Crystal	Symmetry	System	Theory	Remark	Total energy relative to the CaF₂-type structure [meV/atom]
cubic SrF2	Fm-3m	started as Pnma	optB88-vdW	doubtful: it includes the strain energy of another functional's geometry	-0.05
cubic BaF2	-	initial structure: C2/m	MS2	doubtful: it includes the strain energy of another functional's geometry	0.03